First-principles data

| Crystal | Case | Functional | Remark | Intrinsic-atomic-orbital (IAO) charge of F (ground state) [e] |
|---|---|---|---|---|
| Al2O3/In0.5Ga0.5As(001) stack (As-terminated substrate) | added F atom (bonded to 2 Al at 1.80 to 1.88 Å with an angle of 135°; 0.9 Å into the amorphous Al2O3 from the interface) at an O vacancy with added F (charge +1; 0.9 Å into the amorphous Al2O3 from the interface) in a stack | hybrid DFT (HSE06) | one small model of the interface; the alloy is an ordered stand-in | -0.49 |